formula  symmetry  system  functional  remark  result
TiSiN2O  Cc, No. 9  neutral V_Ti defect, 40-site supercell, all Δμ = 0 relative to the elemental phases  r2SCAN  doubtful  formation energy E_f 13.27 eV
Ag2Mg3Te4  P-43m, No. 215  Se_Te defect, substitution level 1/16  PET-OMAD-S (machine-learned potential)  -  energy of substitution -0.53 eV